We ran PET-OMat-S+D3(BJ) (machine-learned potential) on InGaAlS3 (#8) and found that its bulk elastic modulus is 28 GPa. We ran MACE-MPA-0 (machine-learned potential) on IrCu3Al4 (#65) (remark: without LO-TO splitting) and found that its highest optical phonon frequency at Γ is 349 1/cm. When keatite (silicon dioxide) (strained +2.4% in shear between [001] and [110]) is calculated with PBEsol, the average nearest-neighbour interatomic distance is 1.616 Å, the minimum distance from Si to its nearest neighbors is 1.612 Å and the largest Si–ligand distance in the first coordination shell is 1.628 Å. When CaPbZn2O2S2 (#156) (using the SrPbZn2O2S2 cell parameters) is calculated with HSE06, the calculated band gap E_g is 3.26 eV. When LaNiAs2 (P4/nmm) is calculated with PBEsol, the D(E) averaged from about 0.2 eV below to about 0.2 eV above E_F is 0.751 states/eV per atom. When MgCdHg2Te4 (#156) is calculated with HSE06, the average volume per atom is 35.0 Å³/atom. When Rb2TeCl4Br2 (I4/mmm) (-1.6% uniaxial strain along [110]) is calculated with HSE06, the m_e* is 0.56 m0. We ran PBEsol on VMoSi (#62) and found that its average volume per atom is 14.0 Å³/atom. When Mn2Rh3Sb (#164) is calculated with LDA, the net magnetization is 1.54 μ_B/atom. When layered perovskite Sr2MoO4 (strained +1.2% in shear between [110] and [001]) is calculated with PBEsol+DMFT, the maximum PM-phase persistent d-shell moment is 0.852 μ_B, the largest equal-time local magnetic moment of any d shell is 1.848 μ_B and the mass enhancement factor is 2.010. We ran M06-SX on C12H4F4Cl2O2 (P-1) (at 4 GPa) and found that its calculated band gap E_g is 2.26 eV. We ran PBEsol on InBr (Cmcm) (-4.5% biaxial strain in the (010) plane, other dimensions held) and found that its lowest zone-centre optic mode frequency (negative when imaginary) is 27.05 1/cm. When Cu3Se2 (R32) (at 12 GPa) is calculated with LDA, the D(E) averaged from about 0.2 eV below to about 0.2 eV above E_F is 0.773 states/eV per atom. When Mg2SnO4 (I-42d) is calculated with PBEsol, the m_e* is 0.31 m0. We ran r²SCAN on Bi5As4S (#71) and found that its average volume per atom is 26.7 Å³/atom. When α-tetrathiafulvalene (C6H4S4) (#14) (under 8 GPa) is calculated with r²SCAN+D3(BJ) (remark: without LO-TO splitting), the highest optical phonon frequency at Γ is 3278 1/cm. When Fe4Pt2Au3 (#44) is calculated with PET-OMat-S (machine-learned potential) (remark: without LO-TO splitting), the highest optical phonon frequency at Γ is 205 1/cm. We ran PBEsol on Pb4Se3Te (#160) and found that its average volume per atom is 38.0 Å³/atom. When MgVO2 (#12) is calculated with Hartree-Fock, the maximum spin magnetic moment on a single atom is 2.753 μ_B. We ran MACE-MPA-0 (machine-learned potential) on Rh2Ga2Ge (#164) and found that its ΔE_f is -0.53 eV atom⁻¹. When Au2CuZn (#123) is calculated with PBEsol, the average volume per atom is 14.7 Å³/atom. When SrCoNi4 (#187) (using the SrPtNi4 cell parameters) is calculated with PBEsol+DMFT, the maximum PM-phase persistent d-shell moment is 1.628 μ_B and the largest equal-time local magnetic moment of any d shell is 1.833 μ_B. When Mg8Pt4Pd2ZnIn (P2/m) is calculated with r²SCAN, the ΔE_f is -0.68 eV atom⁻¹. We ran PBEsol on D019 Fe3Ga (parallel spin alignment) and found that its net magnetization is 1.58 μ_B/atom. We ran PBEsol on AuSn2Sb3 (#8) and found that its average volume per atom is 33.3 Å³/atom. When SrCa2As2 (#164) is calculated with PBEsol, the Debye temperature derived from elastic moduli is 264.2 K. When HfTi2Cr2N5 (#160) ((10-10) in-plane biaxial strain of -2.4%) is calculated with PBEsol, the average volume per atom is 9.1 Å³/atom. When Mg4Rh2NiAu (#166) is calculated with LDA (remark: doubtful: it includes the strain energy of another functional's geometry), the ΔE_f is -0.44 eV atom⁻¹. When Ac2SiBr2 (#164) is calculated with TASK (remark: doubtful), the harmonic mean of the directional hole effective masses is 0.866 m0. We ran TM on NaSnF2Br (#11) (using the NaSnF2Cl cell parameters) and found that its m_e* is 0.69 m0. We ran TASK on WMoAs2Br2 (#156) and found that its m_e* is 0.58 m0. We ran rSCAN on Ga2SbPAs2 (#44) (remark: doubtful: it includes the strain energy of another functional's geometry) and found that its ΔE_f is -0.07 eV atom⁻¹.